DFT results

| crystal | symmetry | functional | cell parameter a [Å] | lattice parameter b [Å] | lattice parameter c [Å] | crystal density [g/cc] | mean distance to the closest neighbouring atom [Å] | distance from oxygen to the closest atom in its first coordination shell [Å] |
|---|---|---|---|---|---|---|---|---|
| WTeO₆ | #65 | r²SCAN | 7.312 | 12.68 | 7.568 | 5.787 | 1.892 | 1.888 |